Calculated properties

Crystal; Space group; System; Method; Remark; Anisotropic component (A∥ − A_iso)/2 of the ⁹¹Zr hyperfine tensor [MHz]
hafnium zirconium oxide (HfZrO4); #7; defect pair of a W-for-Hf substitution and an Al-for-Zr substitution, polar orthorhombic phase, Hf and Zr in alternate (001) planes, charge -3, spin 1, about C1 symmetry, nucleus: Zr with 7 O at 2.06 to 2.45 Å and 1 W at 2.77 Å, 2.77 Å from the atom with the most spin; PBEsol on HSE06 geometries; "hardly checked against measurements for such a metal; the isotropic part lacks core polarization"; 1.10
baddeleyite (ZrO2); -; defect pair of a Ta-for-Zr substitution and a C-for-O substitution, charge 0, spin 1/2, on the O site with 4 Zr at a mean 2.21 Å, about C1 symmetry, nucleus: Zr with 6 O at 2.04 to 2.29 Å and 1 C at 2.35 Å, 2.35 Å from the atom with the most spin; r2SCAN on HSE06 geometries; "hardly checked against measurements for such a metal; this charge is never the stable one; the isotropic part lacks core polarization; in a test radical the isotropic part was over 25% off the all-electron value"; -14.4